First-principles data

KLiBr3 (#167) by DFT (PBE) -> V/N 29.0 Å³ per atom
InGaSe3 (P63/mmc) by PET-MAD-S 1.6+D3(BJ) (machine-learned potential) -> V/N 24.5 Å³ per atom